Computed values

Compound; Space group; System; Functional; Remark; Result
Ga2In3Sc3N8; C2/m; neutral In vacancy (site 2 of 2), supercell of 48 atoms; PBE0; -; "calculated energy separation between the highest filled and lowest empty states 0.000 eV; total spin moment ms of the cell 3 Bohr magnetons; highest spin moment of any atom 0.507 Bohr magnetons"
wurtzite GaAs; P63mc; Te incorporated on the Ga sublattice, on 1 of 18 sublattice sites; DFT-HSE06; -; "calculated energy separation between the highest filled and lowest empty states 0.246 eV; total spin moment ms of the cell 1 Bohr magnetons; highest spin moment of any atom 0.245 Bohr magnetons"
Sr6N2BiSb; Fm-3m; -; DFT-PBEsol; -; calculated energy separation between the highest filled and lowest empty states 0.158 eV
In3GaTeSe3; R3m; Sn substituting for Ga, 1 in 4; HSEsol; -; calculated energy separation between the highest filled and lowest empty states 0.000 eV
AgGeAsO5; C2/c; neutral As vacancy, 32-atom cell; DFT-HSE06; -; "calculated energy separation between the highest filled and lowest empty states 1.244 eV; total spin moment ms of the cell 3 Bohr magnetons; highest spin moment of any atom 0.543 Bohr magnetons"
stannite SnHgCu2S4; -; Cd incorporated on the Cu sublattice, x_Cd = 12.5%; SG4; -; calculated energy separation between the highest filled and lowest empty states 0.000 eV
In6GaPAs6; R3m; neutral Ga-on-As antisite (site 1 of 6), 42-atom cell; DFT-HSE06; doubtful: the moment doesn't fit the electron count, so bands are partly filled on this k-mesh; "calculated energy separation between the highest filled and lowest empty states 0.000 eV; total spin moment ms of the cell 0.502 Bohr magnetons; highest spin moment of any atom 0.075 Bohr magnetons"
Al5In2As6Sb; R3m; Si incorporated on the As sublattice (site 3 of 6), x_Si = 16.7%; DFT-r2SCAN; -; calculated energy separation between the highest filled and lowest empty states 0.000 eV